First-principles data

rhombohedral Li$_{8}$ZrO$_{6}$ (space group R-3); DFT (PBE); hole mass (harmonic mean over directions) 1.302 m_e
rhombohedral Sc$_{2}$GaAlO$_{6}$ (space group R3); DFT (PBEsol) (remark: doubtful); hole mass (harmonic mean over directions) 2.003 m_e
GaAl7As4Sb4 (space group Cm), +1.5% biaxial strain in the (100) plane; DFT (PBEsol); hole mass (harmonic mean over directions) 0.174 m_e; energy relative to the unstrained cell 4.737 meV/atom; mean in-plane stress, positive in tension 1.936 GPa
cubic LuNiP (space group F-43m); DFT (PBE); hole mass (harmonic mean over directions) 0.211 m_e; shear modulus (Hill average) 48.24 GPa; Young's modulus (Hill average) 127.3 GPa; elastic constant C11 197.0 GPa; elastic constant C12 77.55 GPa
orthorhombic PZT 50/50 (space group Pmm2); DFT (PBE) (remark: doubtful); hole mass (harmonic mean over directions) 0.580 m_e
triclinic Zn$_{4}$Sn$_{2}$SiGeN$_{8}$ (space group P1), under biaxial strain of -3% in the (001) plane, other dimensions fixed; r2SCAN meta-GGA; hole mass (harmonic mean over directions) 0.540 m_e
willemite-II silicon nitride; DFT (PBEsol) (remark: doubtful); hole mass (harmonic mean over directions) 1.312 m_e
SrCaGaTaO6 (space group I-4), +3.6% biaxial strain in the (001) plane, other dimensions held; r2SCAN meta-GGA (remark: doubtful); hole mass (harmonic mean over directions) 1.827 m_e